Computed values

[DFT-r2SCAN] TaFe4Ru in F-43m, 99Ru Mössbauer spectrum: isomeric shift of ruthenium referred to Ru metal = -0.18 mm/s, Ru quadrupole coupling constant = 0.00 mm/s